Simulation summary

DFT (LDA) run on K2TeO4 in I-42m (remark: without LO-TO splitting) finished: highest zone-center phonon frequency = 789 cm-1
HSE06+D3 run on monoclinic TeI3 in Cm finished: calculated smallest direct gap = 1.939 eV
TM run on tetragonal TaRhAu2 in P4/mmm finished: volume = 16.2 Å³/atom
DFT-PBEsol run on MgGeP2 in P-4m2 finished: calculated band gap = 0.20 eV; vs experiment: MgGeP2 (sphalerite, F-43m): band gap = 2.0 eV
DFT-HSE06 run on tetragonal La5ScIn2N2 in I4/mmm finished: bulk modulus = 75 GPa
vdW-DF3-opt2 run on La2Rh3Ge in R-3m, -3% biaxial strain in the (0001) plane finished: volume = 18.2 Å³/atom
DFT-HSE06 run on CaPtPb2O6 in Cmmm, +1.5% uniaxial strain along [100] (remark: doubtful: the average over energy may be far from the value at the Fermi level itself, and can even change the other way) finished: density of states within about 0.2 eV of the Fermi level = 0.067 states/eV per atom
DFT-PBEsol run on monoclinic Na4Zr2Se3S3 in Cm finished: calculated smallest direct gap = 1.022 eV